Computed values

When the germanium–tellurium complex (Ge_Si–Te_Si) in elemental silicon (Si) (charge +2, atom: Te with 3 Si at 2.61 to 2.62 Å and 1 Ge at 2.69 Å, part of the defect) is calculated with r2SCAN ΔSCF (remark: such values missed their lab check, which had only other elements; one k-point can split like atoms by about 0.3 eV), the core-level Te 3d binding-energy shift (relative to Te on Si's site at charge +2) is -0.09 eV, the initial-state part of the Te 3d shift (relative to Te on Si's site at charge +2) is -0.08 eV and the final-state (screening) part of the Te 3d shift (relative to Te on Si's site at charge +2) is -0.01 eV.